{"compound": "Mo3Ta5", "space_group": "Cmmm, No. 65", "method": "DFT-PBEsol", "B_0 [GPa]": 232}
{"compound": "Ag3Al6AuSr2", "space_group": "P-6m2, No. 187", "method": "DFT-HSE06", "V/N [A^3/atom]": 20}